Relaxed structures from a DFT study of Al on Si's site next to Si on N's site in Si3N4 (P63/m)

They can include metastable forms and reference structures, such as a clean host or a free molecule. Learned potentials proposed many of the starting structures, and made any amorphous part.

A periodic cell (AlN95Si72, charge -1, net moment 1 μB), relaxed in HSE06:
168
Lattice="0 -13.173 0 11.4082 -6.5865 0 -3.8027 6.5865 11.6245" pbc="T T T"
Si 11.142 -17.05 0.727
N 8.61 -15.338 0.721
Si 5.388 -14.705 0.717
Si 10.009 -14.314 0.723
N 5.168 -12.984 0.714
N 1.343 -11.163 0.727
N 9.006 -11.063 0.723
Si 7.278 -10.568 0.718
N 7.433 -8.896 0.72
Al 9.212 -8.823 0.725
N -0.012 -8.747 0.728
N 4.75 -8.748 0.729
Si 1.586 -8.127 0.734
Si 6.189 -7.768 0.726
Si 10.094 -6.591 0.728
N 1.466 -6.405 0.736
N 5.189 -4.615 0.727
Si 3.604 -3.911 0.732
N 1.022 -2.234 0.728
N 3.792 -2.195 0.727
Si 2.392 -1.165 0.728
N 10.333 -17.397 2.24
Si 7.823 -15.859 2.178
N 6.233 -15.144 2.166
N 2.368 -13.379 2.18
N 9.966 -13.357 2.169
Si 5.131 -12.05 2.174
Si 2.166 -11.649 2.177
Si 9.835 -11.626 2.195
N 6.565 -11.085 2.192
N 3.771 -10.988 2.176
Si 3.987 -9.271 2.183
N 2.404 -8.577 2.198
N 6.199 -6.801 2.171
Si 1.422 -5.462 2.18
Si 6.023 -5.074 2.181
N 0.043 -4.448 2.178
N 2.803 -4.419 2.183
N 7.6 -4.396 2.214
Si 0.255 -2.734 2.228
Si 9.021 -5.428 2.263
N 10.053 -8.813 2.363
N 8.613 -15.325 3.633
Si 5.398 -14.703 3.617
Si 10.012 -14.304 3.632
N 5.172 -12.985 3.624
N 1.349 -11.194 3.642
N 8.963 -11.236 3.641
Si 7.387 -10.513 3.621
N 4.819 -8.768 3.623
N 7.603 -8.798 3.633
Si 1.595 -8.099 3.65
Si 6.233 -7.75 3.624
N 1.443 -6.38 3.642
N 5.179 -4.622 3.633
Si 3.598 -3.913 3.636
N 3.81 -2.199 3.626
Si 2.433 -1.154 3.639
Si -0.221 -10.44 3.666
N 0.001 -8.731 3.678
Si 9.211 -8.127 3.665
N 9.027 -6.392 3.734
N 1.064 -2.203 3.664
Si 5.171 -12.017 5.059
Si 2.199 -11.648 5.086
N 3.794 -10.974 5.071
N 6.576 -10.998 5.071
Si 4.017 -9.261 5.081
N 2.433 -8.558 5.095
N -1.411 -6.783 5.093
N 6.193 -6.793 5.077
Si 1.383 -5.425 5.084
Si 8.995 -5.427 5.14
Si -1.597 -5.063 5.09
Si 6.019 -5.067 5.082
N -0.002 -4.391 5.084
N 2.786 -4.41 5.087
N 7.608 -4.387 5.108
Si 0.211 -2.673 5.101
Si 7.819 -2.672 5.081
N -1.367 -1.969 5.138
N 6.232 -1.973 5.063
N 2.388 -0.201 5.09
N -1.025 2.206 5.117
N 8.629 -15.344 6.53
N 5.209 -12.965 6.494
N 1.373 -11.201 6.546
N 8.972 -11.199 6.537
Si 7.39 -10.486 6.517
N 4.826 -8.759 6.53
N 7.61 -8.772 6.527
Si 1.594 -8.104 6.541
Si -1.38 -7.736 6.54
Si 6.229 -7.736 6.531
N 1.406 -6.38 6.531
N 5.175 -4.614 6.531
Si 3.591 -3.908 6.537
N 3.803 -2.192 6.527
Si 5.396 -1.515 6.508
Si 2.422 -1.154 6.543
Si -0.209 -10.488 6.56
N 0.004 -8.773 6.559
Si 9.203 -8.097 6.565
N 9.02 -6.372 6.589
N 1.027 -2.182 6.554
Si 5.191 -12.016 7.941
N 6.234 -1.971 7.937
N 3.805 -10.975 7.968
N 6.577 -10.966 7.962
Si 4.019 -9.26 7.983
N 2.433 -8.555 7.987
N -1.412 -6.785 7.992
N 6.193 -6.782 7.978
Si 1.368 -5.435 7.982
Si -1.606 -5.061 7.993
Si 6.011 -5.061 7.982
N -0.009 -4.391 7.99
N 2.775 -4.42 7.983
N 7.603 -4.386 8.008
Si 0.213 -2.677 8.002
Si 7.815 -2.669 7.98
N -1.369 -1.974 8.009
N 2.388 -0.209 7.998
Si -2.418 1.168 8.023
Si 2.217 1.518 7.995
N -1.015 2.184 8.009
N 5.223 0.193 9.346
Si 7.383 -10.438 9.412
N 4.811 -8.739 9.433
N 7.606 -8.729 9.405
Si 1.597 -8.116 9.44
Si -1.368 -7.739 9.442
Si 6.209 -7.716 9.44
N 1.372 -6.398 9.423
N 5.159 -4.65 9.43
N -2.455 -4.607 9.437
Si 3.583 -3.93 9.438
N 3.798 -2.214 9.431
Si -2.208 -1.511 9.447
Si 5.406 -1.542 9.409
N 1.378 1.965 9.445
N -2.74 4.388 9.417
N 0.01 -8.783 9.454
N 1.018 -2.186 9.459
Si 2.429 -1.166 9.452
N -2.36 0.208 9.46
Si -0.202 2.676 9.455
N 6.248 -2.228 10.712
Si 5.218 -12.015 10.817
N 6.529 -10.811 10.838
N 3.798 -10.983 10.862
Si 4.021 -9.273 10.889
N 2.431 -8.556 10.892
N -1.434 -6.792 10.9
N 6.162 -6.77 10.903
Si 1.328 -5.464 10.878
Si -1.637 -5.062 10.901
Si 6.032 -5.038 10.876
N 2.762 -4.5 10.868
N -0.032 -4.403 10.891
N 7.648 -4.446 10.908
Si 0.184 -2.685 10.899
N -1.398 -1.991 10.896
N 2.395 -0.215 10.904
Si -2.381 1.127 10.918
Si 2.221 1.512 10.898
N -0.999 2.169 10.907
Si -3.549 3.854 10.853

A periodic cell (AlN95Si72), relaxed in HSE06:
168
Lattice="0 -13.173 0 11.4082 -6.5865 0 -3.8027 6.5865 11.6245" pbc="T T T"
N 8.692 -15.409 0.719
Si 10.043 -14.332 0.724
N 5.372 -12.823 0.715
N 8.954 -11.226 0.722
N 1.398 -11.13 0.719
Si -0.208 -10.495 0.726
Si 7.39 -10.486 0.717
N 0.001 -8.787 0.732
N 7.609 -8.783 0.719
N 4.817 -8.707 0.727
Si 1.585 -8.122 0.728
Si 9.2 -8.127 0.718
Si 6.248 -7.739 0.721
N 1.325 -6.414 0.722
N 9.057 -6.397 0.724
N 5.23 -4.84 0.715
N 0.754 -2.178 0.712
Al 1.988 -0.876 0.739
Si 5.684 -14.513 0.766
Si 3.614 -4.267 0.765
Si 3.747 -2.171 1.316
N 10.415 -17.598 2.191
Si 7.935 -15.882 2.201
N 6.476 -14.994 2.23
N 9.969 -13.395 2.182
Si 5.193 -11.941 2.18
Si 9.778 -11.674 2.181
Si 2.194 -11.519 2.226
N 3.812 -10.918 2.184
N 6.59 -10.934 2.196
Si 4.022 -9.209 2.183
N 9.966 -8.596 2.21
N 2.428 -8.53 2.19
N 6.26 -6.825 2.203
Si 1.292 -5.521 2.206
Si 9.024 -5.457 2.182
Si 6.077 -5.117 2.182
N 2.794 -4.7 2.23
N -0.037 -4.431 2.202
N 7.644 -4.408 2.18
Si 0.133 -2.714 2.175
N 2.183 -13.189 2.325
N 3.81 -2.201 3.272
Si 5.482 -14.643 3.586
Si 10.043 -14.319 3.649
N 5.193 -12.943 3.616
N 8.964 -11.218 3.64
N -0.007 -8.773 3.643
N 4.814 -8.734 3.648
N 9.031 -6.384 3.645
N 5.214 -4.609 3.614
Si 3.595 -4.012 3.584
N 1.012 -2.215 3.617
Si 2.329 -1.09 3.597
N 8.709 -15.414 3.671
N 1.392 -11.047 3.692
Si -0.227 -10.472 3.661
Si 7.397 -10.486 3.65
N 7.602 -8.783 3.687
Si 1.584 -8.132 3.659
Si 9.182 -8.11 3.656
Si 6.234 -7.75 3.657
N 1.317 -6.427 3.676
Si 5.177 -12.008 5.085
Si 2.207 -11.63 5.094
N 3.803 -10.971 5.093
N 6.58 -10.995 5.092
Si 4.011 -9.253 5.096
N 2.431 -8.547 5.112
N -1.421 -6.79 5.097
N 6.197 -6.787 5.097
Si 1.362 -5.443 5.089
Si 8.993 -5.434 5.095
Si -1.598 -5.068 5.089
Si 6.024 -5.067 5.087
N -0.006 -4.393 5.094
N 2.789 -4.417 5.055
N 7.609 -4.396 5.087
Si 0.207 -2.682 5.085
Si 7.834 -2.687 5.087
N -1.373 -1.972 5.097
N 6.233 -1.966 5.055
N 2.382 -0.204 5.082
N -1.017 2.173 5.111
N 3.801 -2.194 6.427
N 8.62 -15.35 6.54
N 5.208 -12.968 6.528
N 8.977 -11.2 6.535
Si 7.394 -10.496 6.542
N 4.817 -8.758 6.546
Si 9.197 -8.104 6.546
Si -1.388 -7.739 6.546
Si 6.222 -7.741 6.547
N 1.413 -6.379 6.546
N 9.018 -6.379 6.545
N 5.177 -4.61 6.527
Si 3.592 -3.914 6.511
N 1.021 -2.182 6.534
Si 5.395 -1.516 6.51
Si 2.414 -1.154 6.522
N 1.372 -11.202 6.554
Si -0.211 -10.498 6.564
N -0.003 -8.78 6.573
N 7.604 -8.779 6.552
Si 1.59 -8.103 6.562
Si 5.184 -12.016 7.984
N 3.801 -10.979 7.988
N 6.584 -10.998 7.987
Si 4.009 -9.263 7.996
N 2.418 -8.554 8.022
N -1.416 -6.795 7.988
N 6.185 -6.788 7.991
Si 1.38 -5.426 7.99
Si -1.594 -5.062 7.988
Si 6.012 -5.065 7.984
N 0.001 -4.39 7.988
N 2.782 -4.402 7.962
N 7.602 -4.39 7.979
Si 0.207 -2.674 7.988
Si 7.813 -2.675 7.989
N -1.371 -1.962 7.991
N 6.222 -1.975 7.959
N 2.401 -0.207 7.972
Si -2.425 1.157 7.998
Si 2.212 1.518 7.993
N -1.015 2.18 8.022
Si 7.39 -10.481 9.434
N 4.852 -8.793 9.431
Si 6.223 -7.738 9.44
N 5.164 -4.63 9.429
N -2.413 -4.515 9.407
Si 3.598 -3.9 9.409
N 1.012 -2.154 9.432
N 3.798 -2.197 9.352
Si -2.217 -1.527 9.439
Si 5.375 -1.52 9.405
Si 2.429 -1.169 9.412
N -2.435 0.188 9.429
N 5.223 0.204 9.429
N -2.799 4.393 9.448
N 7.597 -8.771 9.45
Si 1.598 -8.087 9.487
Si -1.408 -7.72 9.468
N 1.415 -6.36 9.453
N 1.392 1.965 9.458
Si -0.205 2.659 9.488
N -0.003 -8.78 9.591
N -1.496 -6.667 10.784
N 6.155 -2.01 10.849
Si 5.213 -12.038 10.892
N 3.829 -10.998 10.893
N 6.607 -11.012 10.892
Si 4.068 -9.29 10.891
N 2.532 -8.493 10.898
N 6.167 -6.804 10.897
Si 1.398 -5.362 10.876
Si 5.983 -5.084 10.889
Si -1.586 -4.983 10.86
N 7.572 -4.423 10.87
N 0.015 -4.338 10.895
N 2.79 -4.342 10.863
Si 7.737 -2.705 10.875
Si 0.218 -2.631 10.896
N -1.372 -1.946 10.897
N 2.461 -0.246 10.863
Si -2.474 1.115 10.89
Si 2.261 1.462 10.874
N -1.008 2.037 10.898

A periodic cell (AlN95Si72, charge +2), relaxed in HSE06:
168
Lattice="0 -13.173 0 11.4082 -6.5865 0 -3.8027 6.5865 11.6245" pbc="T T T"
Al 1.336 -13.552 0.634
N 8.686 -15.394 0.722
Si 10.071 -14.358 0.722
N 5.437 -12.785 0.707
N 1.323 -11.489 0.73
N 8.962 -11.225 0.726
Si -0.234 -10.544 0.725
Si 7.406 -10.466 0.716
N 0.038 -8.847 0.73
N 7.604 -8.757 0.718
N 4.821 -8.724 0.731
Si 1.603 -8.126 0.729
Si 9.189 -8.112 0.717
Si 6.231 -7.718 0.727
N 1.365 -6.418 0.725
N 9.048 -6.385 0.72
N 5.151 -4.583 0.735
N 0.846 -2.114 0.727
Si 5.645 -14.467 0.77
Si 3.495 -4.039 0.758
Si 3.568 -1.811 1.467
N 2.488 -13.492 2.143
N 10.4 -17.627 2.183
Si 7.915 -15.879 2.192
N 6.397 -15.061 2.203
N 10.026 -13.413 2.18
Si 5.265 -11.937 2.182
Si 2.313 -11.66 2.212
Si 9.791 -11.689 2.177
N 3.844 -10.956 2.163
N 6.616 -10.907 2.199
Si 4.032 -9.224 2.183
N 2.424 -8.591 2.185
N 9.992 -8.565 2.196
N 6.201 -6.777 2.184
Si 1.313 -5.51 2.201
Si 8.981 -5.457 2.185
Si 6.023 -5.057 2.177
N 2.767 -4.59 2.222
N -0.023 -4.422 2.181
N 7.616 -4.4 2.174
Si 0.14 -2.713 2.179
N 3.804 -2.206 3.317
Si 5.494 -14.646 3.602
Si 10.069 -14.354 3.644
N 5.223 -12.946 3.607
N 1.392 -11.285 3.61
N 8.977 -11.222 3.633
Si -0.202 -10.538 3.635
N 0.024 -8.832 3.635
N 4.819 -8.744 3.641
Si 6.225 -7.727 3.642
N 9.018 -6.382 3.641
N 5.2 -4.602 3.637
Si 3.591 -4.025 3.614
N 0.986 -2.195 3.629
N 8.691 -15.398 3.654
Si 7.418 -10.468 3.654
N 7.603 -8.761 3.662
Si 1.598 -8.143 3.653
Si 9.185 -8.101 3.653
N 1.363 -6.431 3.661
Si 2.34 -1.172 3.675
Si 5.199 -12.008 5.085
Si 2.229 -11.661 5.098
N 3.81 -10.983 5.07
N 6.591 -10.989 5.086
Si 4.021 -9.261 5.096
N 2.428 -8.583 5.104
N -1.39 -6.809 5.084
N 6.194 -6.788 5.095
Si 1.369 -5.452 5.092
Si 8.995 -5.439 5.096
Si -1.592 -5.088 5.08
Si 6.031 -5.069 5.098
N -0.001 -4.404 5.086
N 2.783 -4.41 5.071
N 7.616 -4.395 5.086
Si 0.189 -2.693 5.107
Si 7.839 -2.689 5.086
N -1.379 -1.974 5.095
N 6.235 -1.971 5.062
N 2.411 -0.228 5.085
N -0.997 2.148 5.09
N 3.809 -2.198 6.443
N 8.625 -15.353 6.537
N 5.212 -12.966 6.525
N 1.38 -11.214 6.532
N 8.981 -11.216 6.525
Si -0.206 -10.507 6.547
Si 7.401 -10.498 6.54
N 4.82 -8.762 6.546
N 7.606 -8.784 6.548
Si 9.195 -8.107 6.549
Si -1.377 -7.75 6.541
Si 6.225 -7.744 6.545
N 1.428 -6.386 6.545
N 9.018 -6.383 6.546
N 5.186 -4.611 6.537
Si 3.603 -3.918 6.525
N 1.02 -2.181 6.539
Si 5.402 -1.514 6.521
N 0.004 -8.791 6.564
Si 1.595 -8.114 6.559
Si 2.422 -1.168 6.552
Si 5.182 -12.012 7.981
N 3.801 -10.974 7.987
N 6.589 -11.003 7.985
Si 4.011 -9.258 7.999
N 2.421 -8.555 8.021
N -1.402 -6.805 7.988
N 6.193 -6.793 7.994
Si 1.395 -5.424 7.987
Si -1.583 -5.075 7.967
Si 6.019 -5.07 7.992
N 0.008 -4.392 7.992
N 2.79 -4.39 7.974
N 7.608 -4.394 7.993
Si 0.21 -2.673 7.997
Si 7.816 -2.679 7.987
N -1.373 -1.974 7.994
N 6.23 -1.968 7.971
N 2.399 -0.199 7.982
Si -2.42 1.152 7.997
Si 2.213 1.525 7.993
N -1.015 2.18 8.004
Si 7.39 -10.49 9.428
N 4.833 -8.776 9.446
Si 6.225 -7.743 9.442
N -2.412 -4.554 9.407
N 5.176 -4.62 9.44
Si 3.614 -3.875 9.412
N 3.804 -2.165 9.389
N 1.018 -2.145 9.441
Si -2.216 -1.534 9.441
Si 5.389 -1.504 9.416
Si 2.424 -1.134 9.441
N -2.403 0.189 9.442
N 5.207 0.215 9.432
N 1.373 1.978 9.448
N -2.792 4.395 9.449
N 7.599 -8.783 9.453
Si 1.599 -8.082 9.478
Si -1.388 -7.751 9.452
N 1.428 -6.353 9.455
Si -0.215 2.673 9.463
N 0.008 -8.781 9.562
N -1.434 -6.731 10.81
Si -1.52 -5.029 10.79
Si 5.174 -12.025 10.886
N 3.799 -10.975 10.907
N 6.604 -11.034 10.887
Si 4.043 -9.268 10.902
N 2.475 -8.503 10.925
N 6.204 -6.811 10.905
Si 1.443 -5.345 10.864
Si 5.991 -5.09 10.897
N 7.582 -4.416 10.903
N 0.031 -4.344 10.905
N 2.805 -4.311 10.862
Si 7.769 -2.71 10.876
Si 0.228 -2.628 10.897
N -1.381 -1.992 10.901
N 6.2 -1.973 10.87
N 2.395 -0.185 10.9
Si -2.463 1.12 10.893
Si 2.203 1.538 10.9
N -1.052 2.138 10.897

A periodic cell (AlN95Si72, charge +3, net moment 1 μB), relaxed in HSE06:
168
Lattice="0 -13.173 0 11.4082 -6.5865 0 -3.8027 6.5865 11.6245" pbc="T T T"
Si 11.135 -17.065 0.727
N 8.648 -15.364 0.727
Si 5.57 -14.69 0.725
Al 3.036 -14.582 0.725
Si 10.043 -14.325 0.728
Si 0.947 -13.392 0.726
N 5.132 -13.014 0.724
N 1.317 -11.347 0.726
N 8.988 -11.203 0.726
Si 7.405 -10.503 0.724
N 0.017 -8.794 0.73
N 4.827 -8.75 0.727
N 7.601 -8.791 0.722
Si 1.606 -8.115 0.728
Si 9.183 -8.118 0.726
Si 6.234 -7.735 0.725
N 1.437 -6.392 0.728
N 9.005 -6.393 0.728
N 5.213 -4.615 0.727
Si 3.619 -4.077 0.728
N 1.03 -2.078 0.725
N 2.241 -13.369 2.09
N 10.388 -17.597 2.185
Si 7.866 -15.872 2.191
N 6.269 -15.145 2.192
N 10.016 -13.383 2.181
Si 5.198 -12.014 2.192
Si 9.812 -11.663 2.178
Si 2.253 -11.579 2.232
N 3.826 -10.97 2.16
N 6.599 -11.026 2.168
Si 4.032 -9.236 2.183
N 2.42 -8.599 2.179
N 10.041 -8.551 2.175
N 6.199 -6.791 2.181
Si 1.371 -5.453 2.181
Si 8.984 -5.454 2.188
Si 6.039 -5.074 2.203
N 0.008 -4.4 2.157
N 2.783 -4.403 2.17
N 7.618 -4.399 2.181
Si 0.189 -2.703 2.197
N 3.777 -2.161 3.475
N 8.637 -15.351 3.639
Si 5.394 -14.682 3.63
Si 10.034 -14.323 3.644
N 5.181 -12.966 3.624
N 1.373 -11.189 3.638
N 8.987 -11.207 3.627
Si -0.225 -10.489 3.646
Si 7.401 -10.507 3.633
N 0.001 -8.781 3.638
N 4.823 -8.76 3.636
N 7.605 -8.792 3.619
Si 1.594 -8.116 3.64
Si 9.193 -8.113 3.642
Si 6.231 -7.743 3.639
N 1.43 -6.386 3.627
N 9.018 -6.389 3.64
N 5.182 -4.594 3.63
Si 3.599 -3.902 3.629
N 0.999 -2.189 3.629
Si 2.36 -1.154 3.623
Si 5.179 -12.013 5.091
Si 2.209 -11.645 5.1
N 3.798 -10.976 5.076
N 6.586 -11.006 5.078
Si 4.012 -9.257 5.091
N 2.422 -8.564 5.091
N -1.403 -6.793 5.096
N 6.197 -6.79 5.084
Si 1.388 -5.429 5.081
Si 8.984 -5.434 5.095
Si -1.591 -5.07 5.085
Si 6.014 -5.066 5.093
N 0.003 -4.397 5.077
N 2.784 -4.388 5.07
N 7.604 -4.39 5.085
Si 0.197 -2.684 5.1
Si 7.813 -2.676 5.085
N -1.38 -1.977 5.089
N 6.216 -1.973 5.071
N 2.377 -0.204 5.059
N -1.021 2.179 5.094
N 8.614 -15.342 6.538
N 5.202 -12.968 6.534
N 1.368 -11.203 6.542
N 8.978 -11.204 6.533
Si -0.215 -10.493 6.547
Si 7.391 -10.498 6.533
N 4.814 -8.758 6.542
N 7.601 -8.783 6.536
Si 1.59 -8.102 6.542
Si 9.193 -8.107 6.543
Si -1.389 -7.741 6.548
Si 6.222 -7.741 6.538
N 1.416 -6.376 6.534
N 9.025 -6.379 6.548
N 5.176 -4.614 6.54
Si 3.594 -3.91 6.535
N 1.016 -2.176 6.536
N 3.797 -2.192 6.498
Si 5.388 -1.517 6.532
Si 2.415 -1.154 6.529
N -0.004 -8.776 6.582
Si 5.18 -12.02 7.988
N 3.8 -10.977 7.995
N 6.586 -11.003 7.988
Si 4.011 -9.262 7.991
N 2.413 -8.56 8.004
N -1.423 -6.791 8.018
N 6.2 -6.792 7.991
Si 1.381 -5.424 7.98
Si -1.592 -5.058 7.976
Si 6.014 -5.071 7.99
N -0.001 -4.39 7.997
N 2.786 -4.412 7.99
N 7.607 -4.396 8.002
Si 0.21 -2.671 7.99
Si 7.8 -2.685 7.976
N -1.377 -1.977 7.994
N 6.222 -1.976 7.983
N 2.393 -0.204 7.984
Si -2.417 1.156 7.997
Si 2.211 1.521 7.988
N -1.022 2.202 8.011
Si 7.38 -10.49 9.433
N 4.835 -8.767 9.439
Si 1.592 -8.095 9.445
Si 6.232 -7.737 9.438
N 1.383 -6.378 9.447
N -2.428 -4.602 9.438
N 5.185 -4.618 9.449
Si 3.599 -3.92 9.439
N 1.023 -2.174 9.443
N 3.802 -2.204 9.444
Si -2.209 -1.531 9.442
Si 5.39 -1.526 9.434
Si 2.428 -1.156 9.434
N 5.212 0.197 9.44
N 1.377 1.991 9.449
N -2.806 4.4 9.446
N 7.607 -8.782 9.452
Si -1.443 -7.74 9.454
N -2.373 0.2 9.453
Si -0.206 2.686 9.451
N -0.025 -8.746 9.604
Si -1.55 -4.992 10.845
Si 5.181 -12.041 10.892
N 3.815 -10.986 10.898
N 6.586 -11.013 10.895
Si 4.063 -9.286 10.887
N 2.466 -8.559 10.883
N 6.213 -6.796 10.901
Si 1.397 -5.427 10.88
Si 6.009 -5.077 10.899
N 0.024 -4.383 10.915
N 2.797 -4.438 10.903
N 7.614 -4.4 10.921
Si 7.794 -2.703 10.879
Si 0.23 -2.65 10.896
N -1.382 -2.013 10.903
N 6.237 -1.965 10.9
N 2.396 -0.205 10.892
Si -2.433 1.134 10.899
Si 2.236 1.513 10.876
N -1.02 2.185 10.91
N -1.562 -6.783 10.986

A periodic cell (AlN95Si72, charge +4), relaxed in HSE06:
168
Lattice="0 -13.173 0 11.4082 -6.5865 0 -3.8027 6.5865 11.6245" pbc="T T T"
Si 11.085 -17.233 0.726
N 8.603 -15.361 0.725
Si 5.404 -14.706 0.723
Si 9.548 -13.999 0.727
N 5.262 -12.982 0.724
N 8.968 -11.232 0.727
N 1.471 -11.061 0.724
Si 7.392 -10.501 0.727
Si 1.397 -9.175 0.726
N 7.59 -8.79 0.73
N 4.688 -8.554 0.726
Si 9.199 -8.125 0.729
Si 6.294 -7.683 0.728
Al 3.089 -7.337 0.725
N 8.978 -6.404 0.728
N 1.602 -6.301 0.725
N 5.13 -4.672 0.728
Si 3.581 -3.879 0.725
N 1.019 -2.166 0.727
N 3.811 -2.179 0.721
Si 2.424 -1.167 0.724
N 2.436 -8.605 2.089
N 10.374 -17.643 2.188
Si 7.787 -15.879 2.216
N 6.229 -15.157 2.18
N 2.374 -13.384 2.17
N 9.957 -13.339 2.192
Si 5.237 -12.059 2.182
Si 2.263 -11.695 2.232
Si 9.825 -11.575 2.205
N 3.84 -11.015 2.153
N 6.569 -10.958 2.178
Si 4.082 -9.35 2.239
N 10.021 -8.575 2.183
N 6.185 -6.781 2.189
Si 8.935 -5.479 2.195
Si 1.4 -5.378 2.182
Si 5.992 -5.054 2.195
N 0.008 -4.376 2.168
N 2.801 -4.374 2.195
N 7.593 -4.404 2.166
Si 0.215 -2.652 2.183
N -0.002 -8.792 3.488
N 8.628 -15.369 3.629
Si 5.398 -14.696 3.645
Si 10.01 -14.343 3.631
N 5.235 -12.97 3.635
N 1.397 -11.179 3.618
N 8.973 -11.184 3.639
Si -0.209 -10.517 3.634
Si 7.388 -10.485 3.649
N 7.599 -8.777 3.638
N 4.815 -8.738 3.634
Si 1.571 -8.088 3.615
N 1.433 -6.377 3.601
N 9 -6.397 3.644
N 5.177 -4.608 3.643
N 1.013 -2.168 3.635
N 3.804 -2.176 3.633
Si 2.415 -1.158 3.646
Si 9.197 -8.12 3.651
Si 6.242 -7.724 3.654
Si 3.6 -3.887 3.653
N 2.414 -8.557 5.047
Si 5.19 -12.018 5.091
Si 2.218 -11.649 5.098
N 3.806 -10.972 5.064
N 6.581 -10.984 5.09
Si 4.004 -9.258 5.098
N -1.401 -6.801 5.065
N 6.198 -6.788 5.098
Si 1.393 -5.428 5.084
Si 8.985 -5.437 5.095
Si -1.587 -5.068 5.086
Si 6.015 -5.061 5.098
N 0.004 -4.399 5.072
N 2.785 -4.403 5.088
N 7.61 -4.394 5.086
Si 0.208 -2.679 5.088
Si 7.814 -2.681 5.101
N -1.381 -1.984 5.101
N 6.234 -1.976 5.088
N 2.388 -0.196 5.082
N -1.012 2.172 5.072
N 8.628 -15.352 6.541
N 5.215 -12.966 6.537
N 1.379 -11.188 6.534
N 8.981 -11.205 6.534
Si -0.209 -10.496 6.531
Si 7.397 -10.499 6.542
N -0.001 -8.78 6.496
N 4.816 -8.753 6.535
Si 1.588 -8.104 6.523
Si -1.384 -7.743 6.531
Si 6.225 -7.739 6.548
N 1.413 -6.381 6.529
N 9.025 -6.384 6.548
N 5.177 -4.62 6.547
Si 3.594 -3.906 6.542
N 1.01 -2.168 6.539
N 3.801 -2.191 6.539
Si 5.395 -1.521 6.539
Si 2.421 -1.152 6.536
N 7.604 -8.783 6.579
Si 9.195 -8.107 6.553
Si 5.182 -12.023 7.987
N 3.807 -10.977 7.992
N 6.593 -10.998 8.002
Si 4.008 -9.265 7.978
N 2.427 -8.562 7.974
N -1.409 -6.787 7.985
N 6.208 -6.801 8.014
Si 1.388 -5.431 7.981
Si -1.585 -5.067 7.973
Si 6.018 -5.066 7.991
N 0.003 -4.388 8.005
N 2.777 -4.4 7.992
N 7.611 -4.399 8.009
Si 0.202 -2.674 7.975
Si 7.816 -2.679 7.99
N -1.391 -1.976 8.029
N 6.23 -1.978 7.991
N 2.386 -0.197 7.986
Si -2.41 1.158 7.992
Si 2.212 1.528 7.984
N -1.015 2.183 7.984
Si 7.397 -10.517 9.441
N 0.002 -8.764 9.428
N 4.823 -8.779 9.446
Si 1.594 -8.109 9.423
Si 6.209 -7.756 9.447
Si -1.388 -7.746 9.425
N 1.431 -6.385 9.437
N 5.171 -4.597 9.439
Si 3.585 -3.897 9.431
N 1.011 -2.153 9.441
Si 5.395 -1.533 9.435
Si 2.438 -1.137 9.427
N 5.195 0.191 9.438
N 1.375 1.982 9.437
Si -0.203 2.699 9.421
N -2.787 4.417 9.444
N -2.407 -4.597 9.453
N 3.796 -2.189 9.452
Si -2.231 -1.503 9.461
N -2.367 0.209 9.474
N 7.604 -8.792 9.59
Si -1.54 -5.109 10.84
Si 0.28 -2.764 10.837
N 6.571 -11.056 10.887
N 3.79 -10.989 10.913
Si 3.984 -9.292 10.86
N 2.425 -8.57 10.889
N -1.428 -6.798 10.901
N 6.155 -6.753 10.886
Si 1.434 -5.473 10.89
Si 6.022 -4.988 10.873
N 0.037 -4.429 10.919
N 2.766 -4.372 10.901
N 7.614 -4.376 10.911
Si 7.821 -2.652 10.896
N 6.219 -1.987 10.901
N 2.38 -0.194 10.892
Si 5.132 1.108 10.887
Si -2.402 1.209 10.893
Si 2.189 1.533 10.885
N -1.002 2.213 10.879
N -1.367 -2.019 10.987
